Simulation summary

Ba2TiSnO6 in P4/mmm, -1.6% biaxial strain in the (100) plane | DFT-PBE (remark: doubtful) | effective mass of electrons 0.70 m_e
HfSSe in P3m1 | PBE+D3(BJ) | theoretical smallest direct gap 1.574 eV